Calculated properties

- Hf0.5Zr0.5O2 (polar orthorhombic, No. 29) doped with La and Mo on 12.5% and 6.25% of the cation sites respectively, stress-free, one Hf13Zr13La4Mo2O64 SQS, monodomain, 1 = long axis, 3 = polarization direction with fluorite as the nonpolar reference: DFT (LDA) (remark: not checked against measurements) C11 298 GPa, C22 330 GPa, C33 347 GPa, C23 137 GPa, C13 117 GPa, C12 122 GPa
- pristine rutile SnO2(110), etch step *Sn + *OH + HBr(g) → *Sn-Br + H2O(g) (HBr turning OH into H2O; once the site has reacted with 1 HBr), cell area 1.29 nm²: HSE06-D3(BJ)//r2SCAN+rVV10 (remark: not checked against measurements; a better way to the gas may need less; no saddle was found; sensitive to the slab's thickness) overall energy barrier (largest increase from any state to a subsequent one, including desorption) 2.06 eV